Formula	Space group	Case	Theory	Remark	Result
c-indium sesquioxide	-	vacancy–Sn defect pair (V_{O}–Sn_{In}), on the In site with 6 O neighbours at a mean 2.19 Å, net spin 1 μB at charge +2 and 0 μB at charge +1	HSE06 hybrid DFT	one charge is never the lowest (negative U); the pair isn't bound at some charges; such energies were too low in their lab check	vertical photoionization energy for electron emission from charge state +1 1.40 eV
β-Ga2O3	C2/m	Se on O's site, on the O site with 3 Ga neighbours at a mean 1.91 Å, net spin 0 μB at charge +4 and 1 μB at charge +3, in a metastable form at charge +4	HSE06 hybrid DFT	it has rearranged away from the named sites; one charge is never the lowest (negative U); an unsure charge correction; the host also self-traps holes; such energies were too low in their lab check	vertical photoionisation energy for hole release from charge state +4 3.58 eV
rutile titanium(IV) oxide	-	Tc incorporated on the Ti sublattice, net spin 3 μB at charge 0 and 2 μB at charge -1	HSE06 hybrid DFT	depends on the cell's size; such energies were too low in their lab check	vertical photoionization energy for electron emission from charge state -1 1.38 eV
low quartz (silicon(IV) oxide)	-	H–F defect pair (H_{i}–F_{O}), net spin 1 μB at charge -1 and 0 μB at charge -2	HISS	it has rearranged away from the named sites; one charge is never the lowest (negative U); the pair isn't bound at some charges; such values missed their lab check	vertical photoionization energy for electron emission from charge state -2 3.80 eV; Eem^vert (h⁺ capture, initial q = -2) 5.17 eV
zinc-blende cadmium(II) telluride	F-43m, no. 216	Te vacancy, net spin 1 μB at charge +1 and 0 μB at charge 0	HISS	one charge is never the lowest (negative U); such values missed their lab check	vertical photoionization energy for electron emission from charge state 0 1.75 eV; Eem^vert (h⁺ capture, initial q = 0) 0.10 eV
3C-carborundum	F-43m, no. 216	C vacancy, net spin 0 μB at charge +2 and 1 μB at charge +1	r2SCAN meta-GGA	such energies were too low in their lab check	vertical photoionization energy for electron emission from charge state +1 0.97 eV; Eem^vert (h⁺ capture, initial q = +1) 0.75 eV
monoclinic hafnium dioxide	P2_1/c, no. 14	Ta–Ba defect pair (Ta_{Hf}–Ba_{Hf}), net spin 1 μB at charge +2 and 0 μB at charge +1	HISS	the host also self-traps holes; such values missed their lab check	vertical photoionisation energy for hole release from charge state +2 2.62 eV
zinc-blende GaAs	F-43m	S on As's site next to interstitial H, net spin 0 μB at charge +2 and 1 μB at charge +1, in a metastable form at charge +1	r2SCAN meta-GGA	one charge is never the lowest (negative U); the pair isn't bound at some charges; such energies were too low in their lab check	vertical photoionization energy for electron emission from charge state +1 0.65 eV; Eem^vert (h⁺ capture, initial q = +1) 0.31 eV
antiferrodistortive strontium titanium oxide	-	Mo incorporated on the Ti sublattice, net spin 0 μB at charge +2 and 1 μB at charge +1	HSE06 hybrid DFT	depends on the cell's size; may include a distortion of the host itself; such energies were too low in their lab check	vertical photoionization energy for electron emission from charge state +1 1.82 eV; Eem^vert (h⁺ capture, initial q = +1) 1.54 eV
HfZrO4	Pc	vacancy of O next to interstitial H, on the O site with 1 Hf + 2 Zr neighbours at a mean 2.11 Å, net spin 0 μB at charge -1 and 1 μB at charge -2, in a metastable form at charge -1	HSE06 hybrid DFT	such energies were too low in their lab check	vertical photoionization energy for electron emission from charge state -2 1.55 eV